Computed values

YGa$_3$ [Pm-3m], Y$_{i}^{0}$, 32-atom supercell by MS2 → density of states within about 0.4 eV of the Fermi level 0.414 states/eV per atom
Ba3Fe2SnO9 [P4/mmm], Zn substituting for Fe, 1 in 4 by LDA (remark: doubtful) → spin polarisation near the Fermi level 6.82 %
Co$_3$AgCu$_3$ (11-20) [R3m], 5.1-Å-thick slab by LDA (remark: doubtful: it includes the strain energy of another functional's geometry) → surface energy 2.45 J/m2
Sc$_3$AsS$_2$ [P-3m1] by HSE06 (remark: doubtful: it includes the strain energy of another functional's geometry) → formation energy -1.90 eV/atom
NiAgCu2 [R3m], (11-20) surface, 6.6 Å film by r2SCAN → density of states within about 0.2 eV of the Fermi level 0.488 states/eV per atom, spin polarisation near the Fermi level -35.23 %, largest spin moment on one atom 0.902 μB
W$_5$Ag$_3$ [Immm] by PBEsol (remark: without LO-TO splitting) → highest zone-center phonon 215 cm-1
BaLaNSe [Pca21] by PET-OMat-S (machine-learned potential) → volume 30.9 Å³/atom
HfZr$_2$S$_3$Se$_3$ [R3] by rVV10 → electron effective mass 0.61 m_e
GdCuGe [P6$_3$/mmc] by PBEsol → transverse speed of sound in a polycrystal 2.630 km/s, elastic Debye temperature 325.8 K
YAg$_8$Al$_4$ [C2/m], Cu$_{Ag}$ (12-fold site), 1 in every 16 substituted by PBEsol → lattice constant a 10.51 Å, lattice constant b 9.145 Å, lattice constant c 5.283 Å, mean distance from the doped site to its 12 nearest neighbours 2.819 Å, change in volume per atom -1.332 %
BaIr$_2$Ga$_3$ [Cmcm], In$_{Ga}$ (6-fold site), 1 in every 12 substituted by LAK → density of states within about 0.4 eV of the Fermi level 0.401 states/eV per atom
ordered PtS$_{0.5}$Se$_{0.75}$Te$_{0.75}$, Br$_{Te}$ (site 1 of 3) in a sheet, 1 in every 6 substituted by r2SCAN+D3(BJ)-ATM → substitution energy 0.03 eV